formula & space group & system & theory & remark & result & lab value \\
\hline
TiPt3 & - & (100)-oriented film, ~8 Å thick & LDA & - & mean density of states in a window of roughly ±0.2 eV centred on EF 0.858 states/eV per atom & - \\
BeHg3S4 & I-42m & Ag substituting for Hg (site 1 of 2), 1 in 24 & PET-OMat-S+D3(BJ) (machine-learned potential) & - & substitution energy E_sub 0.39 eV & - \\
ordered Cd0.4Zn0.6S0.2Te0.8 & Cm & neutral V_S, pure-element reservoirs, 40-atom supercell & AM05 & doubtful: it includes the strain energy of another functional's geometry & formation energy 1.99 eV & - \\
Nb2Co3Zn2 & R-3m & - & BLYP & - & total magnetic moment per atom 0.12 μB per atom & - \\
CaCu4Si3 & P4/mmm & neutral V_Cu, 32-atom supercell & r²SCAN & - & avg. 1NN radial relaxation around the defect (+ outward, − inward) -0.008 angstrom; largest atomic shift in the host crystal 0.061 angstrom & - \\
ReO3-type CaZrF6 & - & (0 0 1)-oriented surface, film thickness 12.8 Å & PET-OMAD-S+D3(BJ) (machine-learned potential) & - & surface energy γ 0.36 J/m^2 & - \\
ordered PtI0.5BrCl1.5 & Cc & - & mBEEF & doubtful: it includes the strain energy of another functional's geometry & mixing energy relative to PtI2Br and PtBrCl2 in the C2/c structure -14.12 meV per atom & - \\
LaAlPb2 & P-3m1 & - & SevenNet-0 (machine-learned potential) & - & bulk modulus B0 41 GPa & - \\
Sr2LaCu9 & C2/m & neutral Cu vacancy (site 1 of 3), 36-atom cell & HISS & - & mean density of states in a window of roughly ±0.4 eV centred on EF 0.409 states/eV per atom & - \\
TiPo & P63/mmc & (10-10)-oriented surface, film thickness 12.9 Å & HSE06 & - & computed band gap Eg 0.00 eV & - \\
SrSn2Te3 & Pmc21 & - & HSE06 & - & computed minimum direct band gap 0.895 eV & - \\
Sc2Ir5P2 & P4/mmm & Ag_Ir (14-fold site), 1 out of 20 & r²SCAN & - & substitution energy E_sub 0.50 eV & - \\
orthorhombic CdP2 & - & Br_P (site 2 of 2), 1 out of 16 & RS-DDH & - & computed largest energy gap near the Fermi level 1.910 eV; computed HOMO-LUMO gap 1.910 eV & undoped CdP2 (phase not stated): band gap 1.93 eV (approximate) \\
HfSn4Se10 & C2/m & As substituting for Se (site 4 of 5), 1 in 20 & rVV10 & doubtful: it relaxed to a cell whose proportions differ from the given one's by over 8% & substitution energy E_sub 1.23 eV & - \\
MgCdZn2O4 & P2/m & Al substituting for Cd, 1 in 4 & r²SCAN & - & cell parameter a 5.277 angstrom; lattice parameter b 3.127 angstrom; cell parameter along the c axis 5.318 angstrom; average distance from the dopant site to its 6 nearest neighbors 1.957 angstrom; relative change in volume per atom -0.916 % & - \\
Hf2FeIn & P4/mmm & - & PBEsol+DMFT & - & largest persistent d-electron local moment in the paramagnet 0.349 Bohr magnetons; largest equal-time local magnetic moment of any d shell 1.702 Bohr magnetons & - \\